Crystal, Symmetry, Method, V/N [Å3/atom]
trigonal AgAsTeO₆, "P3̄1c, no. 163", r2SCAN, 12.9